Simulation summary

With RPA@r2SCAN, we obtain for Ir1 Ru1 Ti2 (Fm3̄m) a formation energy from the elements of -0.79 eV per atom.
Calculations on La1 Li1 S1 Sr1 Te2 (Cmcm) with PBEsol yield a reciprocal of the direction-averaged inverse hole effective mass of 0.418 m0.